crystal; space group; case; method; result
rubidium gallium fluoride (RbGaF₃); P4/nmm; -; DFT-HSE06; theoretical least direct gap 5.35 eV
samarium iron rhodium boride (Sm₂FeRh₅B₂); P4/mbm; (201)-oriented surface; DFT-r2SCAN; work function 3.4 eV